Calculated properties

crystal	symmetry	case	method	remark	result
Hg2Cu2S3Te	Cm	-	DFT (r2SCAN)	-	formation energy -0.17 eV/atom
carbon tetrabromide (CBr4)	Cmc2_1	-	HSE06+D3	-	mean electron effective mass 2.60 m_e
Mn2Nb5	I4/mmm	lattice fixed to that of Ta2Nb5	DFT (r2SCAN)	-	density of states within about 0.2 eV of the Fermi level 1.039 states/eV per atom; spin polarisation near the Fermi level -14.38 %; largest spin moment on one atom 3.732 μB
Ir2Cu2Al3	I4mm	-	PET-OMat-S (machine-learned potential)	-	volume 13.5 Å³/atom
SrCuNi2F8	Cmmm	-	DFT (PBEsol)	doubtful: two programs disagree under PBEsol	net magnetic moment 0.35 μB/atom
HfVW2O10	Cm	-	TM	-	net magnetic moment 0.05 μB/atom
In4P3As	R3m	-	GW (G₀W₀@r2SCAN)	-	calculated smallest direct gap 0.963 eV
Hf2Pt2S3Se5	Pm	-	r2SCAN+rVV10	-	volume 22.4 Å³/atom
FePt6Pd	P4/mmm	-	EAM (force field)	-	elastic constant C44 89.77 GPa; Poisson's ratio (Hill average) 0.384; longitudinal speed of sound in a polycrystal 4.413 km/s; transverse speed of sound in a polycrystal 1.915 km/s; elastic Debye temperature 264.7 K
PbMgS2	P3m1	at 2 GPa	AM05	-	hole mass (harmonic mean over directions) 0.615 m_e
LiPd2Zn	Fm-3m	-	rMS-RPBEl	-	density of states within about 0.2 eV of the Fermi level 0.173 states/eV per atom; mean Fermi velocity 10.38 10⁵ m/s
MnGeO2	Cmc2_1	(010) in-plane biaxial strain of +2%	hybrid DFT (HSE06)	-	net magnetic moment 0.00 μB/atom
TiNbRh6Tl4	Cmmm	-	DFT (PBEsol)	-	bulk modulus 152 GPa
Ca4Hf3O10	I4/mmm	on the lattice of Sr4Hf3O10	hybrid DFT (HSE06)	-	calculated smallest direct gap 5.487 eV
DyPtSb	I-4m2	+2% uniaxial strain along [001]	DFT (PBEsol)	-	mean transverse strain -0.603 %
Cs2SnClBr5	I4mm	-	DFT (r2SCAN)	-	volume 36.0 Å³/atom